compound & symmetry & system & functional & remark & result \\
\hline
added Sn atom in a-Ta$_{50}$Si$_{20}$N$_{30}$ & - & seeded in the largest open-volume sites and relaxed, site-averaged & RPBE on r²SCAN geometries & the same calculation in r2SCAN missed its lab check; a learned potential made the glass; an estimate, as the glass settled further at some sites; single hops understate the barrier to diffusion & E$_{sol}$(TS) of the lowest-barrier hop, ref. bulk Sn 3.56 eV \\
Al7 Ga1 N8 & Cm, no. 8 & B-for-Ga substitution, atomically ordered alloy & DD-RSH-CAM & - & most positive thermodynamically stable charge state 1 e \\
hydroxylated hexagonal La$_2$O$_3$(0001) (10.0 OH nm⁻²) & - & reaction O-H* + Ta(NMe2)5 → O-Ta(NMe2)4* + HNMe2 (first ligand exchange), 1.20 nm² surface cell & transition-state theory on HSE06-D3(BJ)//r²SCAN+rVV10 & r2SCAN+rVV10 missed its lab check on barriers & log10(k/s⁻¹) from the adsorbed state at 100 °C 10.7; log10(k/s⁻¹) from the adsorbed state at 200 °C 11.1; log10(k/s⁻¹) from the adsorbed state at 300 °C 11.4; log10(k/s⁻¹) from the adsorbed state at 400 °C 11.6 \\
a-HfO$_2$-coated a-In$_3$GaZn$_2$O$_8$ & - & O atom (bonded to 2 Hf at 2.08 to 2.10 Å and 1 In at 2.13 Å; 1.9 Å from the defect's centre; 0.9 Å into the amorphous HfO2 from the interface) at an O vacancy (charge +2; 0.7 Å into the amorphous In3GaZn2O8 from the interface) in a stack & PBEsol ΔSCF on HSE06 geometries & atoms' shifts narrowly missed their lab check; one small model of the interface & O 1s core-level shift relative to the same atom in the defect-free structure 0.61 eV; initial-state component of the O 1s CLS vs. the same atom in the defect-free cell 0.74 eV; contribution of final-state screening to the oxygen 1s XPS shift compared with the same atom without the defect -0.13 eV \\
amorphous SiO$_2$ with 4.1 nm⁻² Si-CH$_3$ & - & one impact of a neutral 25 eV H atom, incidence along the normal, b = 1.28 Å to H at height 1.7 Å above the top and b = 1.40 Å to C at height 0.8 Å above the top, aimed 0.1 Å from the highest Si atom, slab at 0 K & r²SCAN molecular dynamics & the pseudopotentials make the closest collision's repulsion too low; one trajectory, not a mean; a learned potential made the glass & max. H depth relative to the highest host atom (positive below, negative above) -0.25 angstrom; minimum projectile–C separation during the impact 1.45 angstrom; minimum projectile–H separation during the impact 1.29 angstrom; minimum projectile–O separation during the impact 1.36 angstrom; minimum projectile–Si separation during the impact 0.71 angstrom; largest kinetic energy acquired by a recoiling O atom of the target 1.08 eV \\
InP (F-43m) with F on 3.12% of the P sites (6.1×10²⁰ cm⁻³) & - & periodic array of neutral dopants, at the undoped r2SCAN+rVV10 lattice, site symmetry mm2, no spin-orbit coupling & TASK on r²SCAN geometries & not checked against measurements; another form is close in energy, and other methods may prefer it; other states lie between the host-like edges & calculated ΔE$_g$ on doping (host-like band edges) 0.166 eV \\
SnO2 (P42/mnm) with I on 1.04% of the O sites (5.7×10²⁰ cm⁻³) & - & periodic array of neutral dopants, at the undoped r2SCAN lattice, site symmetry m, no spin-orbit coupling & LAK on r²SCAN geometries & not checked against measurements; another form is close in energy, and other methods may prefer it & calculated centroid of the I p-derived gap state above the VBM 0.21 eV; calculated lower bound of the I p defect band in the gap, referenced to the VB edge 0.19 eV; calculated maximum energy of the I p level in the gap above the VBM 0.24 eV; fractional occupation of the I p impurity level within the gap 100 %; I-atom weight of the I p gap level 34 % \\
amorphous Ta$_2$O$_5$ bearing 4.7 OH groups per square nanometer & - & N atom (in C6H16HfN2; bonded to 2 C and Hf; one of 2 alike) of the adsorbed product of the step O-H* + O-Hf(NEtMe)3* → (O)2Hf(NEtMe)2* + HNEtMe (earlier: Hf(NEtMe)4 binds at O-H and loses NEtMe as HNEtMe), surface concentration Γ = 0.79 nm⁻² & r²SCAN+rVV10 & one small patch, and a learned potential made the glass; the surface is metastable, as it has a lower form; the product may have lower forms & length of the shortest nitrogen–carbon bond 1.45 angstrom; length of the longest nitrogen–carbon bond 1.46 angstrom; length of the N–Hf bond 2.02 angstrom; Δz above the uppermost heavy atom of the adsorbate-free surface 1.5 angstrom \\
pristine Mo(110) & - & Si atom (in CH3Si; bonded to C, and to 4 Mo of the surface) of reacted SiMeCl3 (split into CH3Si (on Mo) and 3 × Cl (on Mo)), surface concentration Γ = 0.89 nm⁻² & r²SCAN ΔSCF on r²SCAN+rVV10 geometries & its lab check passed, but had no case like this; other products may be lower & Si 2p3/2 binding energy (referenced to the Fermi level, calibrated to one measured line) 98.72 eV \\
hexagonal gallium nitride & - & defect pair of a Sc-for-Ga substitution and a F interstitial defect, charge -1, atom: N with 3 Ga at 1.90 to 1.97 Å and 1 Sc at 2.11 Å, 2.1 Å from the defect & r²SCAN ΔSCF & such values missed their lab check & N 1s core-level shift relative to the perfect crystal -1.11 eV; initial-state contribution to the N 1s core-level shift relative to the perfect crystal -1.19 eV; final-state relaxation contribution to the N 1s BE shift from the perfect-lattice value 0.08 eV \\
aqueous conversion of [VF(OH)3(H2O)]⁻ (trigonal bipyramidal, triplet) to [VF(OH)3]⁻ (tetrahedral, triplet) & - & liquid water as the balancing species & r²SCAN-D4/SMD//B3LYP-D4 with no outer waters & not checked against measurements & Gibbs energy change under standard-state conditions at 25 °C 24.3 kJ mol⁻¹ \\
a-InGaZnO (In:Ga:Zn = 2:1:2) & - & In atom (bonded to 5 O; 3.86 Å from the defect) at interstitial H (charge -1; as a hydroxyl; nearest metals Ga at 2.3 Å, Ga at 2.5 Å, Ga at 2.6 Å, Zn at 2.6 Å and In at 2.6 Å) & DFT (r2SCAN) & not checked against measurements; a learned potential made the glass; metals trap two of the electrons, and in HSE06 such forms are almost never as stable as charge +1; includes a lasting rearrangement of the glass; without the cell's charged background, about 0.2 eV higher per unit of positive charge; with the core hole its sign may differ & In 1s binding energy shift in the initial-state approximation, relative to the In mean in the pristine film 0.23 eV; initial-state In 1s core-level binding energy shift relative to the same atom in the defect-free structure -0.01 eV \\
reaction Ti(N(CH3)2)2Cl2* → Ti(N(CH3)2)2Cl* + Cl* on Si-terminated C54-TiSi2(111) precovered with 13.9 H per nm² & - & surface cell area 1.36 nm² & rev-vdW-DF2 & the surface itself rearranges; may include a further rebuilding of the surface & Ti-Cl separation at the saddle point for the dissociating bond 3.46 angstrom; TS imaginary mode frequency with a frozen slab (absolute value) 27 1/cm; net Bader charge of the adsorbate at the transition state -0.09 e; ZPE correction to the forward barrier 0.00 eV \\
Ge(111) with one H bonded to every outermost Ge atom & - & etch step (*Ge)SiH3 + H(g) → *Ge• + SiH4(g) (H• breaking the last Si-Ge back bond, from the Si side), 1.25 nm² surface cell & HSE06-D3(BJ)//r²SCAN+rVV10 & not checked against measurements & overall reaction energy, separated reactants to separated products -0.97 eV; ΔE$_{rxn}$ (separated reactants → adsorbed products, before desorption) -1.25 eV; desorption energy of the product molecule 0.28 eV \\
amorphous Ga2O3 & - & Ga atom (neighbours O at 1.84, 1.87, 1.95 and 2.31 Å; H at 1.67 Å; nearest metal Ga at 3.15 Å; 1.67 Å from the defect) at an O vacancy holding one H (charge +1; as H on metal; the missing O was bonded to 3 Ga; nearest metals Ga at 1.7 Å, Ga at 2.1 Å, Ga at 2.3 Å, Ga at 3.3 Å and Ga at 3.3 Å) & HSE06 ΔSCF on r²SCAN geometries & not checked against measurements; a learned potential made the glass; without the cell's charged background, about 0.2 eV higher per unit of positive charge & ΔE$_B$(Ga 2p) with respect to the pristine-film Ga average 0.21 eV \\
a single P adatom on monolayer WSe2 & - & - & HSE06+D3(BJ)//r²SCAN+rVV10 & not checked against measurements & adsorption energy referenced to the isolated gas-phase atom (negative if bound) -0.525 eV \\